Computed values

the aqueous cleavage of the Si-O bond of SiF3-OSi(OH)3 (a cluster model of SiO2) by two HF, 3 further explicit waters, etchant at 1 mol/L, its parts already together, associative path; r2SCAN-D4/SMD//B3LYP-D4 (remark: this method missed its lab check); Gibbs energy barrier at 25 °C (largest rise from the reactants or any minimum reached first) 34.0 kJ/mol; log10 of the Eyring rate per bond in s⁻¹ (25 °C, 1 mol/L of preassociated etchant) 6.8
wet-etch step in which liquid water breaks the Si-C bond of Si(OH)3-CH2SiH3 (cluster model for SiC or SiCO), 1 further explicit water, in pure water, direct path with no adduct; PBE0-D3(BJ)/SMD//B3LYP-D4 (remark: this method missed its lab check); Gibbs energy barrier at 25 °C (largest rise from the reactants or any minimum reached first) 187.8 kJ/mol; log10 of the Eyring rate per bond in s⁻¹ (25 °C, in pure water) -20.1
Si–N scission by H2O (aq, H3PO4-assisted) at corner SiF-NH of cage Si4(NH)6 (Si3N4 cluster model, H at other corners), 3 additional explicit water molecules, 1 M etchant, associative mechanism; PBE0-D3(BJ)/SMD//B3LYP-D4 (remark: this method missed its lab check; ωB97M-V's Si-N barriers are far below those from measured etch rates); Gibbs energy barrier at 25 °C (largest rise from the reactants or any minimum reached first) 17.0 kJ/mol; log10 of the Eyring rate per bond in s⁻¹ (25 °C, 1 mol/L of etchant) 9.8
H2O2-mediated oxidation of the SiGe model compound Ge(SiH3)(OH)2–H at the Ge–H bond in water, 3 additional explicit water molecules, 1 M etchant, single-step oxidation; PBE0-D3(BJ)/SMD//B3LYP-D4 (remark: this method missed its lab check; B3LYP-D4 and ωB97M-V disagree, so the saddle may be misplaced; ωB97M-V's barriers for Ge and SiGe are far above those from measured etch rates); Gibbs energy barrier at 25 °C (largest rise from the reactants or any minimum reached first) 124.4 kJ/mol; log10 of the Eyring rate per bond in s⁻¹ (25 °C, 1 mol/L of etchant) -9.0
oxidation by CH3COOOH in aqueous solution of the Si–Ge bond in SiGe under native oxide (modeled as a Si(OSiH3)(GeH3)2-GeH3 cluster), 3 additional explicit water molecules, 1 M etchant, single-step oxidation; LC-ωPBE-D3(BJ)/SMD//B3LYP-D4 (remark: this method missed its lab check; ωB97M-V's barriers for Ge and SiGe are far above those from measured etch rates); Gibbs energy barrier at 25 °C (largest rise from the reactants or any minimum reached first) 117.8 kJ/mol; log10 of the Eyring rate per bond in s⁻¹ (25 °C, 1 mol/L of etchant) -7.8
OH⁻-mediated Si–O bond scission in the SiO2 model cluster Si(OH)F2-OSiH3 in water, 3 additional explicit water molecules, 1 M etchant, associative mechanism; r2SCAN-D4/SMD//B3LYP-D4 (remark: this method missed its lab check); Gibbs energy barrier at 25 °C (largest rise from the reactants or any minimum reached first) 50.8 kJ/mol; log10 of the Eyring rate per bond in s⁻¹ (25 °C, 1 mol/L of etchant) 3.9
aqueous cleavage of the B-O bond of [B(OH)F2-OSiH3]⁻ (a cluster model of borosilicate glass) by H3PO4, 3 additional explicit H₂O, etchant at 1 mol L⁻¹, alternative pathway (direct, no adduct) rather than the lowest found; ωB97M-V/C-PCM//B3LYP-D4 (remark: this method missed its lab check); Gibbs energy barrier at 25 °C (largest rise from the reactants or any minimum reached first) 83.1 kJ/mol
Ge-H bond cleavage in Ge(SiH3)2F-H (SiGe cluster model) by aqueous HF, 3 additional explicit water molecules, 1 M etchant, associative mechanism; LC-ωPBE-D3(BJ)/SMD//B3LYP-D4 (remark: this method missed its lab check; ωB97M-V's barriers for Ge and SiGe are far above those from measured etch rates); Gibbs energy barrier at 25 °C (largest rise from the reactants or any minimum reached first) 127.3 kJ/mol; log10 of the Eyring rate per bond in s⁻¹ (25 °C, 1 mol/L of etchant) -9.5
Si-O scission by HF (aqueous, HSQ cluster model SiH3-OSiH3), 3 additional explicit water molecules, 1 M etchant, associative mechanism; DLPNO-CCSD(T)/CBS//B3LYP-D4 plus ωB97M-V/SMD solvation (remark: this method missed its lab check); Gibbs energy barrier at 25 °C (largest rise from the reactants or any minimum reached first) 64.6 kJ/mol; log10 of the Eyring rate per bond in s⁻¹ (25 °C, 1 mol/L of etchant) 1.5
aqueous cleavage of the In-O bond of In(OH)2(H2O)-OSn(OH)3 (a cluster model of an oxide of In, Ga, Zn or Sn, such as IGZO or ITO) by HF with H3O⁺, pathway with the new ligand coordinating to the metal first, 3 additional explicit waters, preformed etchant complex at 1 mol/L; r2SCAN-D4/SMD//B3LYP-D4 (remark: this method missed its lab check; the metal has fewer neighbors than in many solids, so may react far more easily than its film; the metal may hold too few waters; ωB97M-V's barriers on metals are below measured ones; forms with a further bridge, which can be much lower, were left out); Gibbs energy barrier at 25 °C (largest rise from the reactants or any minimum reached first) 50.6 kJ/mol; log10 of the Eyring rate per bond in s⁻¹ (25 °C, 1 mol/L of preassociated etchant) 3.9
the aqueous cleavage of the Si-O bond of Si(OH)3-OAl(OH)2(H2O) (a cluster model of a silicate of Al) by water, 3 further explicit waters, in pure water, associative path; r2SCAN-D4/SMD//B3LYP-D4 (remark: this method missed its lab check; the metal has fewer neighbors than in many solids, so may react far more easily than its film; the metal may hold too few waters; forms with a further bridge, which can be much lower, were left out); Gibbs energy barrier at 25 °C (largest rise from the reactants or any minimum reached first) 76.9 kJ/mol; log10 of the Eyring rate per bond in s⁻¹ (25 °C, in pure water) -0.7
aqueous oxidation of the Si-Si bond of Si(OH)-Si under the dimer of a nine-atom cage cut from Si(100) and capped with H (a cluster model of silicon) by H2O2, 3 more waters included explicitly, 1 mol dm⁻³ etchant, oxidation proceeds stepwise; r2SCAN-D4/SMD//B3LYP-D4 (remark: this method missed its lab check); Gibbs energy barrier at 25 °C (largest rise from the reactants or any minimum reached first) 60.6 kJ/mol; log10 of the Eyring rate per bond in s⁻¹ (25 °C, 1 mol/L of etchant) 2.2
water-induced Si–Si bond scission in the Si(OH)3-SiH3 cluster model of silicon in aqueous solution, alt. to lowest path found, associative mechanism, pure H₂O, 3 additional explicit H₂O; r2SCAN-D4/SMD//B3LYP-D4 (remark: this method missed its lab check); Gibbs energy barrier at 25 °C (largest rise from the reactants or any minimum reached first) 94.4 kJ/mol
Si–Si bond-breaking reaction between water and SiH2(OH)-Si(GeH3)3 (a cluster representing SiGe) under aqueous conditions, model with 3 extra explicit waters, reacting directly in pure water without forming an adduct; r2SCAN-D4/SMD//B3LYP-D4 (remark: this method missed its lab check); Gibbs energy barrier at 25 °C (largest rise from the reactants or any minimum reached first) 78.8 kJ/mol; log10 of the Eyring rate per bond in s⁻¹ (25 °C, in pure water) -1.0
the aqueous cleavage of the Si-N bond of Si(NH2)3-NH2 (a cluster model of silicon nitride) by HCl, 3 further explicit waters, etchant at 1 mol/L, its parts already together, an alternative to the lowest path found, associative path; ωB97M-V/C-PCM//B3LYP-D4 (remark: this method missed its lab check; ωB97M-V's Si-N barriers are far below those from measured etch rates); Gibbs energy barrier at 25 °C (largest rise from the reactants or any minimum reached first) 68.5 kJ/mol
aqueous cleavage of the Si-O bond of Si(CH3)2(OSi(CH3)3)-OSi(CH3)3 by acid hydrolysis with H3O⁺, explicit solvation by 3 extra waters, 1 molar etchant, direct channel, not via an adduct; ωB97M-V/SMD//B3LYP-D4 (remark: this method missed its lab check; the vibrations don't confirm a saddle; probably too high, as the hydronium must stay beside the bond); Gibbs energy barrier at 25 °C (largest rise from the reactants or any minimum reached first) 87.5 kJ/mol; log10 of the Eyring rate per bond in s⁻¹ (25 °C, 1 mol/L of etchant) -2.5; log10 of the second-order Eyring rate constant per bond in L mol⁻¹ s⁻¹ (25 °C, dilute limit) -2.5
aqueous cleavage of the Si-O bond of Si(OSiH3)(OH)2-OSiH3 (a cluster model of SiO2) by water (helped by NH4⁺), extra explicit waters: 3, etchant: 1 M, mechanism: associative, path: alternative to the lowest found; PBE0-D3(BJ)/SMD//B3LYP-D4 (remark: this method missed its lab check); Gibbs energy barrier at 25 °C (largest rise from the reactants or any minimum reached first) 87.6 kJ/mol
scission of the Al-N bond in [Al(OH)3-NH2]⁻ (a model cluster for AlN in alkaline media) by HF2⁻ in aqueous solution, 3 added explicit waters, c(etchant) = 1 mol/L, via initial addition of the new group to the metal; ωB97M-V/C-PCM//B3LYP-D4 (remark: this method missed its lab check; continuum solvation is poor at so high a charge; the metal has fewer neighbors than in many solids, so may react far more easily than its film; the metal may hold too few waters; ωB97M-V's barriers on metals are below measured ones); Gibbs energy barrier at 25 °C (largest rise from the reactants or any minimum reached first) 15.0 kJ/mol; log10 of the Eyring rate per bond in s⁻¹ (25 °C, 1 mol/L of etchant) 10.2
peracetic acid oxidation of the Si–H bond of the Si model cluster SiH2(SiH3)–H in aqueous solution, 1 M etchant plus 3 more explicit water molecules, one-step oxidation channel, not the lowest channel identified; ωB97M-V/C-PCM//B3LYP-D4 (remark: this method missed its lab check; probably too high, as this functional overestimates saddles with a long O-O bond); Gibbs energy barrier at 25 °C (largest rise from the reactants or any minimum reached first) 156.6 kJ/mol
reaction Si(SiH3)F2-SiH3 + HF2⁻ (Si-Si cleavage, aqueous, Si cluster model), 3 additional explicit water molecules, 1 M etchant, associative mechanism; LC-ωPBE-D3(BJ)/SMD//B3LYP-D4 (remark: this method missed its lab check); Gibbs energy barrier at 25 °C (largest rise from the reactants or any minimum reached first) 84.2 kJ/mol; log10 of the Eyring rate per bond in s⁻¹ (25 °C, 1 mol/L of etchant) -2.0
OH⁻-mediated Si–Ge bond scission in the SiGe model cluster SiH(SiH3)2-GeH3 in water, 3 additional explicit H₂O, etchant at 1 mol L⁻¹, alternative pathway (direct, no adduct) rather than the lowest found; ωB97M-V/C-PCM//B3LYP-D4 (remark: this method missed its lab check; ωB97M-V's barriers for Ge and SiGe are far above those from measured etch rates); Gibbs energy barrier at 25 °C (largest rise from the reactants or any minimum reached first) 61.2 kJ/mol
breaking of the Si-N bond by H2F3⁻(aq) in SiN_x modeled as the cluster Si(NHSiH3)2F-NHSiH3, 3 additional explicit water molecules, 1 M etchant, associative mechanism; ωB97M-V/SMD//B3LYP-D4 (remark: this method missed its lab check; ωB97M-V's Si-N barriers are far below those from measured etch rates); Gibbs energy barrier at 25 °C (largest rise from the reactants or any minimum reached first) 43.5 kJ/mol; log10 of the Eyring rate per bond in s⁻¹ (25 °C, 1 mol/L of etchant) 5.2; log10 of the second-order Eyring rate constant per bond in L mol⁻¹ s⁻¹ (25 °C, dilute limit) 5.2
reaction Si(SiH3)F2-SiH3 + H2F3⁻ (Si-Si cleavage, aqueous, Si cluster model), 3 additional explicit water molecules, 1 M etchant, associative mechanism; LC-ωPBE-D3(BJ)/SMD//B3LYP-D4 (remark: this method missed its lab check; rough, as its top isn't a saddle); Gibbs energy barrier at 25 °C (largest rise from the reactants or any minimum reached first) 86.4 kJ/mol; log10 of the Eyring rate per bond in s⁻¹ (25 °C, 1 mol/L of etchant) -2.3
reaction of F⁻ with the Ge(GeH3)F2–H cluster model of Ge that breaks the Ge–H bond in water, extra explicit waters: 3, etchant: 1 M, mechanism: associative, path: alternative to the lowest found; ωB97M-V/C-PCM//B3LYP-D4 (remark: this method missed its lab check; rough, as a constrained structure stands in for a saddle; ωB97M-V's barriers for Ge and SiGe are far above those from measured etch rates); Gibbs energy barrier at 25 °C (largest rise from the reactants or any minimum reached first) 137.6 kJ/mol